Calculated properties

| crystal | symmetry | case | theory | mean screening shift of the V 2p3/2 core level [eV] |
|---|---|---|---|---|
| Bi2GaTiVO9 | Cm | element: V | DFT (r2SCAN) | 1.32 |